Calculated properties

Compound & System & Theory & Remark & Result \\
\hline
clean W(110) & reaction MoCl5 → MoCl4* + Cl* at a full inhibitor layer of pinacolborane (bound by HBpin → BC6H12O2* + ½ H2; 2.7 per nm²), less one molecule per cell,, in-plane cell area 1.48 nm², pressure of the gas 10 Pa & transition-state theory on optB88-vdW//r²SCAN+rVV10 & not checked against measurements; from a constrained structure, not a true saddle; with estimated vibrations & Arrhenius activation energy of the reaction from the adsorbed state (400 °C) 0.66 eV; log10 of the rate constant of the reaction from the adsorbed state in s⁻¹ (400 °C) 8.3; log10 of the reaction probability per collision (400 °C) 0.0 \\
hydroxylated rutile SnO$_2$(110) surface, terminal OH density 4.7 nm⁻² and bridging OH density 4.7 nm⁻² & reaction Ru(tmm)(CO)3 → Ru(tmm)(CO)2* + CO (Ru(tmm)(CO)3 = tricarbonyl(trimethylenemethane)ruthenium), in-plane cell area 1.29 nm², pressure of the gas 10 Pa & transition-state theory on HSE06-D3(BJ)//r²SCAN+rVV10 & r2SCAN+rVV10 missed its lab check on sticking probabilities; sensitive to the slab's thickness; with estimated vibrations & Arrhenius activation energy of the reaction from the adsorbed state (250 °C) 1.65 eV; log10 of the rate constant of the reaction from the adsorbed state in s⁻¹ (250 °C) -2.6; log10 of the reverse rate constant in s⁻¹ (250 °C) 6.8; log10 of the reaction probability per collision (250 °C) -14.8 \\